DFT results

compound  symmetry  system  theory  remark  result
ScBiS3 (scandium bismuth sulfide)  R3c, rhombohedral  biaxially strained by -2% in the (0001) plane  SCAN+rVV10  -  direction-averaged hole mass m_h (harmonic mean) 0.972 m_e
Pb5S2SeTe2  I4mm, tetragonal  biaxially strained by +0.8% in the (110) plane  BLYP  -  direction-averaged hole mass m_h (harmonic mean) 0.318 m_e
Hg2Mg3S4Se  R3m  +1.5% shear strain between [11-20] and [0001]  WC  -  direction-averaged hole mass m_h (harmonic mean) 0.275 m_e; strain energy per atom 0.208 meV per atom; shearing stress 0.179 GPa
ScOCl  C2/m, monoclinic  -  rVV10  doubtful  direction-averaged hole mass m_h (harmonic mean) 1.411 m_e
C2H6Hg  P2_1/c, monoclinic  applied [001]–[010] shear of +2.25%  r2SCAN+D3(BJ)-ATM  doubtful  direction-averaged hole mass m_h (harmonic mean) 1.378 m_e
Ga3Al3P4As2  P3m1, trigonal  -  r2SCAN  -  direction-averaged hole mass m_h (harmonic mean) 0.281 m_e; Hill shear modulus 51.59 GPa; Young's modulus E in the Hill approximation 128.4 GPa; elastic modulus C11 161.4 GPa; elastic modulus C12 49.40 GPa
SrPb4Se4S  Immm, orthorhombic  -  r2SCAN  -  direction-averaged hole mass m_h (harmonic mean) 0.201 m_e
Ge3Cl4Br2  P-3m1, trigonal  -  rev-vdW-DF2  doubtful  direction-averaged hole mass m_h (harmonic mean) 1.242 m_e
Cs3NaS2  P-4m2  -  HLE16  -  direction-averaged hole mass m_h (harmonic mean) 3.466 m_e
Mg7Se5Te2  R3m, rhombohedral  [11-20] axis strained uniaxially by +2%  PBEsol  -  direction-averaged hole mass m_h (harmonic mean) 0.505 m_e; strain energy per atom 1.324 meV per atom; uniaxial stress (tension positive) 0.758 GPa
SnFI  Pnma, orthorhombic  -  r2SCAN+rVV10  doubtful: it relaxed to a cell whose proportions differ from the given one's by over 8%  direction-averaged hole mass m_h (harmonic mean) 0.684 m_e
elpasolite Cs2NaYBr6  Fm-3m, cubic  -  PBEsol  doubtful  direction-averaged hole mass m_h (harmonic mean) 1.309 m_e
ZrRuFeSi (zirconium ruthenium iron silicide)  F-43m, cubic  -  WC  doubtful: the gap is so narrow that the bands may be inverted  direction-averaged hole mass m_h (harmonic mean) 0.209 m_e
C8H8BrNO2  P21  +6.75% shear strain between [100] and [010]  rVV10  doubtful: the cell isn't fully relaxed  direction-averaged hole mass m_h (harmonic mean) 8.352 m_e; strain energy per atom 0.858 meV per atom; shearing stress 0.405 GPa
AuTlCl4 (gold thallium chloride)  C2/m, monoclinic  cell parameters taken from AuTlBr4  mTASK  doubtful  direction-averaged hole mass m_h (harmonic mean) 3.579 m_e
Ca4ZnSe5 (calcium zinc selenide)  R-3m, rhombohedral  -  r2SCAN  -  direction-averaged hole mass m_h (harmonic mean) 0.474 m_e